DFT results

Task: estimate the DFT-PBEsol result for TaRhCuNi3 [R3m].
Answer: longitudinal speed of sound in a polycrystal 5.784 km/s, transverse speed of sound in a polycrystal 3.092 km/s and elastic Debye temperature 449.6 K

Task: estimate the DFT-r2SCAN result for HfZrCuSi4 [#63].
Answer: density of states within about 0.4 eV of the Fermi level 0.252 states/eV per atom

Q: What does MACE-MPA-0+D3(BJ) (machine-learned potential) give for H2HgNBr [#51]?
A: The formation energy is -0.47 eV/atom.

Task: estimate the MACE-MPA-0 (machine-learned potential) result for SrNiAl2 [#166].
Answer: bulk modulus 60 GPa

Q: What does HSE06+D3 give for a sheet of YHBrI [R3m] (2 layers)?
A: The theoretical band gap is 4.18 eV.

Task: estimate the DFT-PBEsol result for NbMoWPt2Si6 [#8].
Answer: volume 14.3 Å³/atom

Q: What does DFT (LDA) give for the (100) CdCoOS surface [#129] (thickness t = 11.2 Å)?
A: The density of states within about 0.2 eV of the Fermi level is 0.723 states/eV per atom, the spin polarisation near the Fermi level is -48.82 % and the largest spin moment on one atom is 2.064 μB.

Q: What does BEEF-vdW give for the (110) surface of Ca2PdAu [Fm-3m] (12.5 Å film) (remark: doubtful: it includes the strain energy of another functional's geometry)?
A: The surface energy is 0.68 J/m2.

Task: estimate the PBEsol+DMFT result for MoPt2SiGe2 [#26].
Answer: theoretical band gap 0.00 eV

Task: estimate the DFT-r2SCAN result for Sn3Si3N8 [#9].
Answer: density 4.909 g/cm³, mean distance to the nearest neighbour 1.802 Å, lattice constant a 8.546 Å, lattice constant b 14.66 Å, lattice constant c 5.971 Å and β of the conventional cell 91.85 °

Task: estimate the r2SCAN-L result for LaNpAu4Ge4 [#65].
Answer: theoretical band gap 0.00 eV

Q: What does DFT-HSE06 give for substitutional silicon on the gallium site (SiGa) (site 6 of 7) in Ga7AlP2As6 [#160] (substitution level 1/21) (remark: doubtful: it includes the strain energy of another functional's geometry)?
A: The substitution energy is 1.89 eV.